EuZnSbF (P4/nmm) by SevenNet-0 (machine-learned potential) -> minimum optical phonon frequency ω_min at the Γ point (imaginary modes negative) 41.32 cm^-1
Ca2Cu3Ge (P63/mmc) by PET-MAD-S 1.6 (machine-learned potential) -> minimum optical phonon frequency ω_min at the Γ point (imaginary modes negative) 88.34 cm^-1
Co6Cu (C2/m) by MEAM (force field) -> minimum optical phonon frequency ω_min at the Γ point (imaginary modes negative) 122.5 cm^-1
Au3In3BiSb2 (P3m1) by GGA-PBEsol -> minimum optical phonon frequency ω_min at the Γ point (imaginary modes negative) 25.49 cm^-1
Fe2Pt2Ni5 (C2/m) by GGA-PBEsol -> minimum optical phonon frequency ω_min at the Γ point (imaginary modes negative) 69.96 cm^-1
BeOsSi (I4mm) by SG4 -> minimum optical phonon frequency ω_min at the Γ point (imaginary modes negative) 288.6 cm^-1, mean high-frequency relative permittivity 15.72, isotropically averaged refractive index n(λ → ∞) 3.964
FeGa2Al6 (P-62m) by SevenNet-l3i5 (machine-learned potential) -> minimum optical phonon frequency ω_min at the Γ point (imaginary modes negative) 67.58 cm^-1
RhCo3 (Pm-3m) by r²SCAN (remark: doubtful) -> minimum optical phonon frequency ω_min at the Γ point (imaginary modes negative) 162.8 cm^-1
ZrTi4 (I4/m) by PET-MAD-S 1.6 (machine-learned potential) -> minimum optical phonon frequency ω_min at the Γ point (imaginary modes negative) 104.3 cm^-1
Hf2S3Te (Pm) by rVV10 -> minimum optical phonon frequency ω_min at the Γ point (imaginary modes negative) 56.39 cm^-1
BaRuZnP (P4/nmm) by PET-OMAD-S (machine-learned potential) -> minimum optical phonon frequency ω_min at the Γ point (imaginary modes negative) 37.75 cm^-1
KSrSb (P63/mmc) by MACE-MPA-0 (machine-learned potential) -> minimum optical phonon frequency ω_min at the Γ point (imaginary modes negative) 59.79 cm^-1